Computed values

Compound  Space group  Case  Functional  Remark  Result
gaseous Ni(NH2)  -  name: amidonickel  ωB97M-V//ωB97X-D3(BJ)  a ground state's spin is unsure  energy of the optimised anion relative to the vertically formed anion -0.08 eV
GaP (gallium phosphide)  -  Si-on-Ga substitution (Si_Ga), q = +1, defect density 1×10²⁰ cm⁻³, without phonon-carrier scattering  HSE06 (partly with r2SCAN force constants) + T-matrix and Boltzmann transport  the same calculation in r2SCAN missed its lab check on dopants that give free carriers; the defect's scattering is probably a little low  decrease in the lattice contribution to the thermal conductivity at 300 K 32 %; additional thermal resistivity at 300 K 4.1 m K/kW
cubic Rh  #225  suspended (100)-oriented film, 1.33 nm in thickness,, d = 7 ML, current parallel to [001], T = 300 K  RPBE on rescaled r2SCAN geometries  not checked against measurements  ballistic conductance normalised to width 31.0 G₀/nm; Sharvin conductance per unit area 1.78 ×10¹⁵ S/m²; Sharvin conductance per unit area relative to the bulk value 0.765; conductivity ratio σ/σ_bulk assuming equal, constant relaxation times 0.594
SiCl4 adsorbed on amorphous SiO2 with 4.1 F per nm²  -  coverage 0.69 × 10¹⁴ cm⁻², molecular state  rev-vdW-DF2//r2SCAN+rVV10  not checked against measurements; one small patch, and a learned potential made the glass; the surface is metastable, as it has a lower form  energy of adsorption, negative when adsorption is favorable -0.40 eV
monoclinic InGaZnO4 (indium gallium zinc oxide)  #10  O-Al pair (O_i–Al_Zn), row-ordered Ga/Zn, charge state +1, at the O site coordinated by 2 Ga (1.89–1.90 Å) and 2 Zn (1.99–2.34 Å)  r²SCAN  -  net atomic charge from Bader analysis for one O atom 2.8 Å from the center of the defect -1.41 e; net atomic charge from Bader analysis for one Zn atom 3.0 Å from the center of the defect 1.32 e; net atomic charge from Bader analysis for one Ga atom 3.0 Å from the center of the defect 1.90 e; net atomic charge from Bader analysis for one Ga atom 3.2 Å from the center of the defect 1.94 e; net atomic charge from Bader analysis for one O atom 3.3 Å from the center of the defect -1.29 e; net atomic charge from Bader analysis for one Ga atom 3.3 Å from the center of the defect 1.93 e
bare Mo(110) slab  -  full inhibitor layer of methanethiol (bound by MeSH → CH3S* + ½ H2), 1.54 nm² periodic slab, molecular surface concentration 7.8 nm⁻²  rev-vdW-DF2//r2SCAN+rVV10  r2SCAN+rVV10 missed its lab check on layers' densities and losses; its electronic state is in doubt  reaction energy per molecule, averaged over the layer -2.07 eV; ΔEr of re-attaching the weakest-held molecule -1.38 eV
elementary step CHNH* → CNH* + H* at the Al/Ir-terminated (110) surface of IrAl  -  -  harmonic transition-state theory on r2SCAN+rVV10//rev-vdW-DF2  the same calculation in rev-vdW-DF2 missed its lab check on barriers  200 °C forward rate constant, log10(k/s⁻¹) 2.3; 300 °C forward rate constant, log10(k/s⁻¹) 4.3; 400 °C forward rate constant, log10(k/s⁻¹) 5.7; base-10 logarithm of the per-site reverse rate constant in s⁻¹ at 300 °C and unit coverages -1.1
Mo substituting for Al at the Σ5 (210)[001] symmetric tilt grain boundary in L12 Al3Sc  -  one solute atom per 1.12 nm²  r²SCAN  not checked against measurements  change in ideal work of separation per segregant atom, Rice-Wang thermodynamic model, segregant at its most favourable site on either fracture surface (negative if embrittling) 0.55 eV; change in work of separation per area, solute in the most favourable surface site on either side of the fracture 0.08 J/m²; E(solute at its most stable site on either fracture surface) − E(solute substituted in bulk Al3Sc) -0.30 eV